Computed values

crystal	symmetry	case	method	remark	computed lowest direct band-gap energy E_dir [eV]	lab value
Hg2Zn3S4Se	Imm2	-	DD-RSH-CAM	-	1.796	-
rock-salt MgSe	No. 225	biaxially strained by -2% in the (001) plane	SCAN0	-	4.850	unstrained MgSe (zincblende, F-43m): band gap = 4.0 eV
Ge2 P2 Te5	No. 164	-	MGGAC	doubtful: the gap is so narrow that the bands may be crossed or inverted	0.273	-
Al1 In1 Li2 Se4	No. 82	-	TASK	-	3.663	-